Simulation summary

NiPdCoFe₃(010) slab (Amm2), 7.1 Å thin film; PBEsol; work function: 4.50 eV